[DFT-HSE06] TiIrP (F4̄3m, cubic), 2 GPa: lowest zone-center optical phonon frequency (negative if imaginary) = 271.4 1/cm
[DFT-r2SCAN] RuRh2Ga3 (P4/mmm): crystallographic density D_x = 10.59 g/cm^3, average distance from each atom to its closest neighbor = 2.580 Å, a-axis length = 3.006 Å, length of lattice vector c = 8.957 Å, avg. NN distance at the Ru site (8 neighbors) = 2.570 Å